Simulation summary

Compound; Symmetry; Case; Method; Remark; Result
SrCa2F6; P-31m; -0.8% biaxial strain in the (0001) plane; HSE; -; frequency of the lowest Γ-point optical mode (negative values denote imaginary frequencies) 89.43 cm⁻¹
AgInSnTe4; I-4; -; TASK; doubtful; average electron effective mass 0.18 m_0
Li2PbGeSeS3; Cm; -; evGW@r2SCAN; doubtful: the result may have an error that comes from the set-up or the analysis; calculated band gap 2.84 eV
K2Li4LaAcAs4; C2/m; +0.5% biaxial strain parallel to (001); r²SCAN; -; "total energy per atom referenced to zero strain 0.278 meV atom⁻¹; ⟨σ_∥⟩ (tension positive) 0.348 GPa"
Ba3TiSn2O9; P-3m1; -; GGA-PBEsol; -; mean atomic volume 13.5 Å³ per atom
MgCd2S3; P3m1; (0001) in-plane biaxial strain of +3.6%, no out-of-plane cell relaxation; HSE06@PBE; -; calculated smallest direct gap 2.355 eV
BaPdAgGa; R3m; -; GGA-PBEsol; without LO-TO splitting; maximum zone-center phonon frequency (no LO-TO splitting) 184 cm⁻¹
Nb3Ru; Immm; -; GGA-PBEsol; -; mean atomic volume 16.4 Å³ per atom